First-principles data

Calculations on initially unpassivated ruthenium (0001) surface with nitrogen adsorbed to an areal density of 1.3 atoms/nm² (cell area 0.76 nm²) with r2SCAN+rVV10 (remark: this method missed its lab check on level shifts) yield a vacuum level relative to the Fermi level of 5.19 eV and a work function change relative to the unmodified surface of 0.11 eV.
With PBEsol on rescaled r2SCAN geometries, we obtain for a free-standing 0.87 nm thick (111) film of TiSi2 (space group Fddd) (with a the shortest axis and c the longest, 14 atomic layers, both faces Si-terminated and cut 0.28 Å above the next Si layer) (remark: this method missed its lab check on elements' work functions; partly reconstructed from the ideal cut) a workfunction ϕ of 4.98 eV.
With rev-vdW-DF2, we obtain for atomic carbon adsorbed as a layer on Rh(111) (A = 1.01 nm²) a work function at a coverage of 1.0 per nm² of 5.53 eV, a layer-averaged Bader charge of the adsorbates at a surface density of 1.0 nm⁻² of -0.40 e, a work function at a coverage of 4.0 per nm² of 5.79 eV, a layer-averaged Bader charge of the adsorbates at a surface density of 4.0 nm⁻² of -0.37 e, a work function at a coverage of 6.0 per nm² of 5.95 eV and a layer-averaged Bader charge of the adsorbates at a surface density of 6.0 nm⁻² of -0.34 e.
Calculations on a full inhibitor layer of 2,2,6,6-tetramethyl-3,5-heptanedione (enol) (bound by Hthd → C11H19O2* + ½ H2) on pristine Mo(110) (supercell area 1.54 nm², surface density 1.3 molecules per nm²) with r2SCAN+rVV10 yield an electronic work function (eWF) of 3.37 eV.
Calculations on initially unpassivated aluminum (100) surface with oxygen adsorbed to an areal density of 0.8 atoms/nm² (cell area 1.27 nm²) with rev-vdW-DF2//r2SCAN+rVV10 (remark: a rebuilt layer, which a real surface needn't reach; r2SCAN+rVV10 missed its lab check on level shifts) yield a vacuum level relative to the Fermi level of 4.33 eV and a work function change relative to the unmodified surface of -0.11 eV.
With RPBE//r2SCAN+rVV10, we obtain for initially bare Cu(111), after adsorbing 13.7 N per nm² (0.66 nm² cell) (remark: a rebuilt layer, which a real surface needn't reach; r2SCAN+rVV10 missed its lab check on level shifts) a vacuum level relative to the Fermi level of 4.75 eV and a work function change relative to the unmodified surface of 0.08 eV.
Calculations on an adlayer of atomic Mo on Mo/N-terminated β-Mo2N(001) (A = 1.08 nm²) with rev-vdW-DF2 (remark: at best metastable in rev-vdW-DF2; lies above a mixture of thinner and denser layers in rev-vdW-DF2) yield a work function at a coverage of 11.1 per nm² of 4.49 eV and a layer-averaged Bader charge of the adsorbates at a surface density of 11.1 nm⁻² of 0.11 e.
With r2SCAN+rVV10, we obtain for one Li atom on free-standing graphene with a divacancy whose 4 rim atoms are replaced by N (where it lands, in a periodic sheet of 70 atoms) a WF, atom side of 4.14 eV.
Calculations on Ir(111), with a quarter layer of O in fcc hollows (2×2) (1.02 nm² cell) with RPBE//r2SCAN+rVV10 yield a vacuum level relative to the Fermi level of 5.43 eV.
With rev-vdW-DF2//r2SCAN+rVV10, we obtain for the RuAl(110) surface carrying 23.9 adsorbed fluorine atoms per nm², with no adsorbates beforehand (cell area 1.00 nm²) (remark: a rebuilt layer, which a real surface needn't reach; r2SCAN+rVV10 missed its lab check on level shifts; r2SCAN+rVV10's magnetism here may be an artefact) a vacuum level relative to the Fermi level of 6.49 eV and a work function change relative to the unmodified surface of 1.56 eV.
With r²SCAN, we obtain for a free-standing wire, 0.63 nm across and running along [001], of titanium monoaluminide (space group P4/mmm) (indices of the four-atom cell, 8 atoms per repeat, as Al4Ti4) (remark: this method missed its lab check on elements' work functions; magnetic here, unlike the bulk, perhaps spuriously) a workfunction ϕ of 3.57 eV.
Calculations on coherently strained Os on Cu(110) (1-ML overlayer) with r2SCAN+rVV10 (remark: a stack has a lower form in a 2×2 cell) yield a vacuum level relative to the Fermi level of 5.51 eV, a shortest adlayer–Cu(substrate) interatomic distance, first adlayer of 2.54 Å, a Bader atomic charge averaged over the first layer of -0.17 e, a size of the outermost atomic layer's Hirshfeld spin moment, per atom of 0.00 μ_B and an ε_d − E_F (top layer) of -1.42 eV.
With PBEsol on rescaled r2SCAN geometries, we obtain for a free-standing wire, 1.21 nm across and running along [100], of cobalt monosilicide (space group P2₁3) (modeled as a periodic Co₂₄Si₂₄ cell of 48 atoms) (remark: this method missed its lab check on elements' work functions) a workfunction ϕ of 4.71 eV.
Calculations on a free-standing wire, 0.47 nm across and running along [111], of gold (space group Fm-3m) (7 atoms in one repeat length) with r²SCAN (remark: this method missed its lab check on elements' work functions) yield a workfunction ϕ of 5.38 eV.
Calculations on a self-supporting film (orientation (010), thickness 0.72 nm) of platinum monosilicide (space group Pnma) (thickness of 4 atomic planes) with RPBE on rescaled r2SCAN geometries (remark: this method missed its lab check on elements' work functions) yield a workfunction ϕ of 4.76 eV.
Calculations on an adlayer of RuCp on Ru/Si-terminated CsCl-type RuSi(110) (1.7 nm² cell) with rev-vdW-DF2 yield a work function at a coverage of 2.4 per nm² of 3.98 eV, a layer-averaged Bader charge of the adsorbates at a surface density of 2.4 nm⁻² of -0.23 e, a work function at a coverage of 2.9 per nm² of 3.98 eV, a layer-averaged Bader charge of the adsorbates at a surface density of 2.9 nm⁻² of -0.26 e, a work function at a coverage of 3.5 per nm² of 3.98 eV and a layer-averaged Bader charge of the adsorbates at a surface density of 3.5 nm⁻² of -0.28 e.